Calculated properties

Al vacancy near the pseudomorphic Al0.5Ga0.5N/GaN(0001) interface, 3.5 Å into the Al0.5Ga0.5N from interface 2, the N-face (000-1) of GaN against Al0.5Ga0.5N, site bonded to 4 N by HSE06 (remark: one site in one model; this method missed its lab check) → isotropic N-14 hyperfine coupling constant of the atom with the largest spin density, charge state 0 11.4 MHz
an O vacancy with added NH near the interface of amorphous Al2O3 on amorphous InGaZnO4, 0.2 Å into the amorphous InGaZnO4 from interface 1 by HSE06 (remark: one site in one model; the passivant doesn't stay bonded at the defect; this method missed its lab check) → isotropic N-14 hyperfine coupling constant of the atom with the largest spin density, charge state +5 46.0 MHz